Formula  Space group  Case  Functional  Direction-averaged surface stress (tensile positive) [N/m]
hafnium telluride HfTe5  Cmcm, orthorhombic  (041)-oriented surface, terminated by Te (out of 3 Te), with Te, Hf, Te, 3 Te, 2 Te (out of 3 Te) and Te beneath  r²SCAN+rVV10  0.4
Heusler Ni2HfAl  -  (110)-oriented surface, Ni2HfAl-terminated, with Ni2HfAl beneath  r2SCAN  3.7
Y-Tl compound Y5Tl3  P63/mcm, hexagonal  (10-11)-oriented surface, Y-terminated, with YTl beneath  r2SCAN  0.3
silver rhodium fluoride Ag2RhF5  Cmcm, orthorhombic  (001)-oriented surface, AgF2-terminated, with RhF beneath  r2SCAN  0.6
Th-Ir-Al compound ThIrAl  P-62m, hexagonal  (10-10)-oriented surface, Th-terminated, with Ir beneath  r2SCAN  1.7
Hf2TlC MAX phase  -  (10-10)-oriented surface, terminated by Tl (out of Hf2Tl), with 2 Hf (out of Hf2Tl) and 2 C beneath  r2SCAN  1.7
C8H4O4Sn  C2, monoclinic  (10-1)-oriented surface, O-terminated, with HO beneath  r²SCAN+rVV10  0.0
Heusler PrAu2In  -  (100)-oriented surface, terminated by a half layer of Au, with PrIn beneath  r2SCAN  0.3